First-principles data

Formula; Symmetry; Functional; Remark; Result
rhombohedral Ho6PuO12; R-3, rhombohedral; r2SCAN; -; "shear modulus 49 GPa; Young's modulus 133 GPa"
monoclinic Gd2Mo4O15; P21/c, monoclinic; r²SCAN+U; the magnetic order is undecided; magnetic moment 0.67 μB per atom